Simulation summary

CuRe2Ti3 (space group P4/mmm)
functional: r²SCAN
E_form: -0.4 eV/atom

As2Bi4Te3 (space group P-3m1)
functional: rev-vdW-DF2
E_form: -0.1 eV/atom

kesterite Ag2S4SnZn
functional: r²SCAN
E_form: -0.5 eV/atom

K6O7Ti2 (space group P21/c)
functional: r²SCAN
E_form: -2.4 eV/atom

In2MgZr (space group I4/mmm)
functional: r2SCAN+rVV10
E_form: -0.3 eV/atom

Ni7O16Ti (space group P-3m1)
functional: r2SCAN+U+rVV10
E_form: -0.9 eV/atom

GeMg2Pt5 (space group Pbam)
functional: r²SCAN
E_form: -0.7 eV/atom

Ge2IrY2 (space group C2/m)
functional: r²SCAN
E_form: -1.0 eV/atom

CdK2N12 (space group C2/m)
functional: r2SCAN+rVV10
E_form: 0.0 eV/atom

Cr3NNb3 (space group Fd-3m)
functional: GGA-PBEsol
E_form: -0.5 eV/atom

Mo3Si3W2 (space group Ibam)
functional: r²SCAN
E_form: -0.3 eV/atom

CrO6SbZr (space group P42nm)
functional: r2SCAN+U
E_form: -2.6 eV/atom

InSbSe (space group R-3m)
functional: optB86b-vdW
E_form: -0.1 eV/atom

ThNi2Si2 (space group I4/mmm)
functional: r²SCAN
E_form: -0.9 eV/atom

GdNiAl2 (space group Cmcm)
functional: r²SCAN
E_form: -0.6 eV/atom

Ag16Ge7O24Sn (space group P1)
functional: HSE
E_form: -0.9 eV/atom

LaNaO8S2 (space group P-1)
functional: HSE
E_form: -2.2 eV/atom

AgBe8Cd15O24 (space group P1)
functional: r²SCAN
E_form: -1.7 eV/atom

NaNb3O8 (space group Ibam)
functional: r²SCAN
E_form: -2.8 eV/atom

Ag2BeSe4Si (space group I-4)
functional: r2SCAN+rVV10
E_form: -0.5 eV/atom

K2PbTe2 (space group Cmc21)
functional: r2SCAN+rVV10
E_form: -0.9 eV/atom

FeO32Sc8V7 (space group P1)
functional: r²SCAN
E_form: -3.0 eV/atom

LaNb2O6 (space group C2/m)
functional: r²SCAN
E_form: -3.1 eV/atom

CuMo2O7 (space group P2/c)
functional: HSE
E_form: -1.6 eV/atom